Li replacing Ag at the coherent twin interface with (111) twin plane in cubic silver (Fm-3m, #225) was studied in DFT-r2SCAN, where its net atomic charge of Li from Bader analysis, site nearest the fault plane equals 0.87 e, its d_min(Li–X) at the site nearest the fault plane, X = any neighboring atom equals 2.885 Å, its Bader charge of Li far from the fault equals 0.87 e, its d_NN(Li) far from the fault equals 2.883 Å and its relaxation volume far from the fault equals -2.4 Å³.